Simulation summary

DFT-PBEsol run on Pb2SSe [R-3m], neutral selenium on the sulfur site (Se(S)), 28-atom cell, μi = μi(pure element) finished: formation energy = 0.07 eV
DFT-r2SCAN run on Ca2Mg4AsBi3 [P3m1], neutral magnesium-site vacancy (V(Mg)) (site 1 of 4), 30-atom cell, μi = μi(pure element) finished: formation energy = 2.16 eV
DFT-r2SCAN run on MoAl5 [P6_322], neutral molybdenum-site vacancy (V(Mo)), 48-atom supercell, Mo-rich conditions (remark: doubtful) finished: formation energy = 3.33 eV
PET-MAD-S 1.6 (machine-learned potential) run on SiGe [P63mc], neutral Li interstitial, 32-atom cell, Si-rich finished: formation energy = -0.19 eV
DFT (LDA) run on TiBrCl [P4/nmm], neutral chlorine-site vacancy (V(Cl)), 24-atom cell, μi = μi(pure element) finished: formation energy = 3.54 eV
DFT-PBEsol run on α-cristobalite-like CO2, neutral interstitial lithium atom (Li(i)), 24-atom supercell, O-rich conditions finished: formation energy = 1.30 eV
PET-OMat-S (machine-learned potential) run on Sn3Si5C4Ge4 [P3m1], neutral carbon-site vacancy (V(C)) (site 1 of 4), 48-atom cell, μi = μi(pure element) finished: formation energy = -0.05 eV
SevenNet-l3i5 (machine-learned potential) run on Ta6CN2 [P312], neutral interstitial oxygen atom (O(i)), 27-atom cell, μi = μi(pure element) finished: formation energy = -2.41 eV
PBE+D3(BJ) run on TiSn2S6 [P-3m1], neutral titanium-site vacancy (V(Ti)), 36-atom cell, μi = μi(pure element) finished: formation energy = 6.19 eV
PET-OMat-S (machine-learned potential) run on W3Mo5 [Pmmm], neutral tungsten-site vacancy (V(W)) (next to 6 Mo and 2 W), 32-atom supercell, W-rich conditions finished: formation energy = 3.13 eV
r2SCAN+rVV10 run on orthorhombic HgO, neutral mercury self-interstitial (Hg(i)), 32-atom supercell, Hg-rich conditions finished: formation energy = 2.64 eV
rev-vdW-DF2 run on rhombohedral GeSe [R3m], neutral Se vacancy, 32-atom cell, Ge-rich finished: formation energy = 1.60 eV
rev-vdW-DF2 run on PtNiTe2 [R3m], neutral tellurium-site vacancy (V(Te)) (next to 3 Ni), referenced to the elemental phases, 28 atoms per supercell, biaxial ε∥ = +1.5% in (0001) finished: formation energy = 1.95 eV
DFT-PBEsol run on KHg2 [Imma], neutral mercury-site vacancy (V(Hg)), 24-atom supercell, K-rich conditions finished: formation energy = 0.11 eV
DFT-PBEsol run on Ga4TeSeS2, neutral Ga-on-Te antisite in a sheet, 32-atom cell, from the pure elements (remark: doubtful) finished: formation energy = 2.12 eV
PET-MAD-S 1.6 (machine-learned potential) run on Pt2Al3 [P-3m1], neutral Pt-on-Al antisite (11-fold site), under -0.8% of biaxial strain in the (0001) plane, 45-atom cell, Al-rich finished: formation energy = 4.08 eV